Calculated properties

rSCAN predicts that TaWSe3Te (P3m1) has a computed bandgap of 0.00 eV.

r2SCAN+rVV10 predicts that TaTi$_{2}$S$_{5}$Se (P3m1) has a computed bandgap of 0.00 eV.

DFT (PBEsol) gives InNaCs$_{2}$I$_{4}$ (P2/m) a computed bandgap of 2.53 eV.

HSEsol+SOC gives InCuSb (P3m1) a computed bandgap of 0.00 eV.